DFT results

Calculations on SnLu$_2$O (No. 129) (+4.5% uniaxial strain along [110]) with HSE06 hybrid DFT yield a calculated band gap of 0.00 eV.
Calculations on C$_{18}$H$_{12}$F$_4$ (No. 2) with Hartree-Fock yield a calculated band gap of 7.58 eV.
With DD-PBE0, we obtain for BaCa2GaO4F (I4/mcm) a calculated band gap of 6.78 eV.
Calculations on PtV (No. 129) with r2SCAN-L yield a calculated band gap of 0.00 eV.